First-principles data

compound, symmetry, theory, remark, result
monoclinic S2 Sn1 Sr2 Te2, P21/m, r2SCAN + spin-orbit coupling, "The undoped crystal's own electrons and holes change the coefficient by 10 μV/K or more up to 10¹⁸ per cm³ at 600 K and up to 10¹⁹ at 900 K, and the second set's often at heavier doping and lower temperature too. Those values, of which some even have their sign reversed, hang on the gap, and on giving electrons and holes the same relaxation time. r2SCAN usually makes a gap too narrow. HSE06 gives these bands a gap of 0.87 eV", intrinsic Seebeck coefficient at 300 K -288 uV/K; intrinsic Seebeck coefficient at 600 K -214 uV/K; intrinsic Seebeck coefficient at 900 K -194 uV/K
orthorhombic B4 Co1 Sc1, Pbam, DFT (PBEsol), -, superconducting gap parameter Δ 0.041 meV; London penetration depth λL 79 nm; coherence length 1100 nm; phonon-enhanced Sommerfeld coefficient 6.2 mJ/(K² mol of formula units); total DOS at the Fermi level (both spins) 0.32 per eV per atom; unscreened plasma energy ħω_pl 2.9 eV